Simulation summary

At the LAK on r2SCAN geometries level, an O atom (bonded to 3 In; 3.66 Å from the defect) at an O vacancy (charge +2; the missing O was bonded to 2 In and 1 Ga; nearest metals In at 2.1 Å, In at 2.4 Å, Ga at 2.6 Å, Ga at 3.6 Å and In at 3.7 Å) in a-In-Ga-O (cation ratio In:Ga = 1:1) (remark: such values missed their lab check; a learned potential made the glass; includes a lasting rearrangement of the glass) shows a quadrupole coupling C_Q of ¹⁷O of 5.32 MHz.

According to HSE06-D3(BJ)//r2SCAN+rVV10, the etch step (*Si)2(*SiF)SiF → the surface without it + SiF2(g) (SiF2 leaving, with its neighbour's F) on (2×1)-reconstructed Si(100) carrying one F on every dimer atom (1.18 nm² cell) (remark: r2SCAN+rVV10 missed its lab check on barriers; for the first to leave a perfect terrace; other bonds change too; the products lie above the transition state; the saddle covers only part of the step) has an overall barrier (largest rise from any state to a later one, desorption included) of 4.92 eV.